Simulation summary

According to rev-vdW-DF2, CH2CHC adsorbed on the Pt(111) surface has a shortest adsorbate-to-substrate C–Pt bond distance of 1.97 angstrom, a largest C-C bond length inside the adsorbate of 1.50 angstrom and a carbon–hydrogen bond length in the adsorbate of 1.10 angstrom.